w-AlN, germanium incorporated on the aluminum sublattice neighboring carbon incorporated on the nitrogen sublattice, charge +1, spin 1/2, about Cs symmetry, nucleus: N with 4 Al at 1.89 to 1.91 Å, 3.02 Å from the atom with the most spin, mean of 2 alike | r2SCAN on HSE06 geometries | ¹⁴N quadrupole coupling constant e²qQ/h 0.30 MHz | atomic spin population (Voronoi partitioning) 0.056 electrons